According to GGA-PBEsol, Ca2TiSnO6 (space group P4/mmm) (at 12 GPa) (remark: doubtful) has a hole conductivity effective mass (directional harmonic mean) of 1.089 m_e.